First-principles data

Compound, Space group, Method, Magnetic moment per atom [μB/atom]
Ag3Zn2Ga, P-3m1, r²SCAN, 0.00
ordered CsMg₀.₅Cd₀.₅Br₃, Fm3̄m, r2SCAN+rVV10, 0.00
SnP₂, P4̄2₁m, HSE, 0.00
BeCo₃Si₄, R3̄m, r²SCAN, 0.00